Computed values

trigonal InAl2P3 (space group P3m1, #156), Ge_Al (site 4 of 4), 1 out of 16; LAK (remark: doubtful: the moment doesn't fit the electron count, so bands are partly filled on this k-mesh); net spin magnetic moment per cell: 0.556 μB; maximum site-projected spin moment: 0.111 μB
Mg3Cd4ZnO8 (space group Pmm2), neutral Cd vacancy (site 2 of 3), 32-atom cell; N12 (remark: doubtful: the moment doesn't fit the electron count, so bands are partly filled on this k-mesh); net spin magnetic moment per cell: 1.75 μB; maximum site-projected spin moment: 0.233 μB
monoclinic Sr2InTaO6 (space group C2/m, #12), V_Sr (q = 0), 30 atoms per supercell; GGA-PBEsol; net spin magnetic moment per cell: 2 μB; maximum site-projected spin moment: 0.196 μB
monoclinic K2HTiF7 (space group P21/m, #11), O_F (site 2 of 5), 1 out of 28; GGA-PBEsol; net spin magnetic moment per cell: 1 μB